| formula | case | functional | remark | result |
|---|---|---|---|---|
| hydroxylated monoclinic ZrO2 (-111) facet with 4.5 μ-OH groups per nm² | F atom (bonded to Cl) of intact adsorbed ClF3, areal coverage of 0.75 per square nanometer | r²SCAN ΔSCF on r²SCAN+rVV10 geometries | not checked against measurements; at best metastable, as a reacted form is lower | initial-state part of the F 1s shift (relative to F bonded to Cl in gaseous ClF3, 1.61 Å from its heavy neighbour) -3.64 eV |
| hydroxylated (0001) slab of wurtzite ZnO (bridging OH: 5.6 nm⁻²) | F atom (in ClF2; bonded to Cl; accepting an H bond from O) of reacted ClF3 (split into ClF2 (on O and Zn) and F (on Zn)), areal coverage of 0.92 per square nanometer | r²SCAN ΔSCF on r²SCAN+rVV10 geometries | not checked against measurements; the slab has an unscreened polarization field; other products may be lower | initial-state part of the F 1s shift (relative to F bonded to Cl in gaseous ClF3, a mean over 3 such atoms) -2.90 eV |
| bare Al(111) slab | F atom (in F3S, which has no bond to the surface; bonded to S; F-S 1.58 Å; one of 2 alike) of reacted SF6 (split into F3S (with no bond to the surface) and 3 × F (on Al)), areal coverage of 0.91 per square nanometer | r²SCAN ΔSCF on r²SCAN+rVV10 geometries | not checked against measurements; other products may be lower | initial-state part of the F 1s shift (relative to F bonded to S in gaseous SF6, after adding the adsorbate-free surface's work function) -0.54 eV |
| pristine (0001) facet of β-phase Si3N4 | F atom (bonded to S; one of 5 alike) of intact adsorbed SF6, areal coverage of 0.67 per square nanometer | r²SCAN ΔSCF on r²SCAN+rVV10 geometries | not checked against measurements; the surface is metastable, as it has a lower form; at best metastable, as a reacted form is lower | initial-state part of the F 1s shift (relative to F bonded to S in gaseous SF6) 1.54 eV |
| bare r-SnO2(110) (rutile phase) | F atom (in F5Mo; bonded to Mo, and to Sn of the surface) of reacted MoF6 (split into F5Mo (on O and Sn) and F (on Sn)), areal coverage of 0.78 per square nanometer | r²SCAN ΔSCF on r²SCAN+rVV10 geometries | not checked against measurements; other products may be lower | initial-state part of the F 1s shift (relative to F bonded to Mo in gaseous MoF6) -0.07 eV |
| TiN(111), with a full layer of NH in the places of the next N | F atom (in F4S, which has no bond to the surface; bonded to S; accepting an H bond from N; one of 2 alike) of reacted SF6 (split into F4S (with no bond to the surface) and 2 × F (on Ti)), coverage 1.08 per nm² | r²SCAN ΔSCF on r²SCAN+rVV10 geometries | not checked against measurements; an idealized termination; other products may be lower | initial-state part of the F 1s shift (relative to F bonded to S in gaseous SF6, after adding the adsorbate-free surface's work function) -3.90 eV |
| bare Pt(111) slab | F atom (in F5W; bonded to W; F-W 1.87 Å) of the adsorbed product of the step WF6 → WF5* + F*, areal coverage of 0.94 per square nanometer | r²SCAN ΔSCF on r²SCAN+rVV10 geometries | not checked against measurements; the program warned about the relaxation's electronic state; the product may have lower forms | initial-state part of the F 1s shift (relative to F bonded to W in gaseous WF6, after adding the adsorbate-free surface's work function) -1.42 eV |